Calculations on Lu2NiIrO6 [P21/c] with r2SCAN+U yield a density of 10.50 g/cm³ and an energy above competing phases of 47 meV/atom.